First-principles data

ordered Ga1.25Al0.75NP [R3m, No. 160], C substitutional on N (site 2 of 4), site fraction 1/12 | HSE06 hybrid DFT | theoretical energy of the lowest unoccupied state relative to the highest occupied state 0.000 eV
Ca2VMnO7 [Cm, No. 8] | DFT (PBEsol) | theoretical energy of the lowest unoccupied state relative to the highest occupied state 0.812 eV
Cd2AlBiO6 [R3], In substituting for Cd (site 2 of 2), 1 in 8 | HSE06 hybrid DFT | theoretical energy of the lowest unoccupied state relative to the highest occupied state 0.000 eV
ordered Ga0.5Al0.5P0.5Sb0.5 [Pm, No. 6], neutral P-site vacancy (site 2 of 3), 24-atom host supercell | DFT-LDA | theoretical energy of the lowest unoccupied state relative to the highest occupied state 0.000 eV
Cs3HSe2O8 [C2/m, No. 12], P substitutional on O (site 2 of 3), doped with 12.5% phosphorus | r2SCAN meta-GGA | theoretical energy of the lowest unoccupied state relative to the highest occupied state 1.450 eV
ordered Ga0.875Al0.125As0.25Sb0.75 [Pm, No. 6], neutral Ga-site vacancy (site 7 of 7), 32-atom host supercell | MS-B86bl | theoretical energy of the lowest unoccupied state relative to the highest occupied state 0.000 eV
HgAsP [P3m1, No. 156] | DFT-LDA | theoretical energy of the lowest unoccupied state relative to the highest occupied state 0.195 eV
YCd2BiO6 [R3, No. 146] | M05-2X | theoretical energy of the lowest unoccupied state relative to the highest occupied state 5.886 eV
Cu2ZnGeS3Te [Cm], Ag substituting for Cu, 1 in 8 | DFT (PBEsol) | theoretical energy of the lowest unoccupied state relative to the highest occupied state 0.093 eV
RbAu3Si [R3, No. 146], Pb substitutional on Si, site fraction 1/7 | DFT (PBEsol) | theoretical energy of the lowest unoccupied state relative to the highest occupied state 0.000 eV
ordered RbAgSe0.5Te0.5 [P-6m2, No. 187], Pt substitutional on Ag (next to 3 Te), site fraction 1/8 | r2SCAN meta-GGA (remark: doubtful: the moment doesn't fit the electron count, so bands are partly filled on this k-mesh) | theoretical energy of the lowest unoccupied state relative to the highest occupied state 0.000 eV
ordered Sn0.3125Ge0.125Si0.5625 [P1, No. 1] | r²SCAN+SOC | theoretical energy of the lowest unoccupied state relative to the highest occupied state 0.000 eV